Within r2SCAN+rVV10, Sr3MnAs3 (space group Pnma) is found to have a partial DOS of Sr 4d states at EF per eV and Sr atom of 0.11, a partial DOS of Mn 3d states at EF per eV and Mn atom of 0.23, a partial DOS of As 4s states at EF per eV and As atom of 0.006 and a partial DOS of As 4p states at EF per eV and As atom of 0.43.

Within r²SCAN, Y6CuSe5 (space group C2/m) is found to have a partial DOS of Y 4d states at EF per eV and Y atom of 0.47, a partial DOS of Cu 3d states at EF per eV and Cu atom of 0.080 and a partial DOS of Se 4p states at EF per eV and Se atom of 0.060.